Compound	Symmetry	Case	Theory	Result
rhombohedral Mo$_3$Sb$_2$Ta$_3$	R32	at the lattice parameters of V$_3$Mo$_3$Sb$_2$	HISS	DOS within ~0.2 eV of E$_F$ 0.310 states/eV per atom
rhombohedral AlCdSbSe	R3m	-	HLE17	conduction-band effective mass 0.13 m_e